GaAs, Ga-S pair (Ga_As–S_As), charge +1, spin 1, about Cs symmetry, nucleus: As with 4 Ga at 2.45 to 2.47 Å, 4.01 Å from the atom with the most spin, mean of 2 alike
functional: PBEsol on HSE06 geometries
remark: the ground state is unsure; the isotropic part lacks core polarization; in a test radical the isotropic part was over 25% off the all-electron value
isotropic hyperfine coupling to arsenic-75: 13.8 MHz
⁷⁵As anisotropic hyperfine constant b (A∥ = a + 2b): 10.7 MHz